rock-salt SeSr in Fm-3m, -2.4% uniaxial strain along [110], other dimensions held / DFT-PBEsol / reciprocal of the direction-averaged inverse hole effective mass: 0.397 m0 / energy relative to the unstrained structure: 4.769 meV/atom / tension-positive uniaxial stress: -2.113 GPa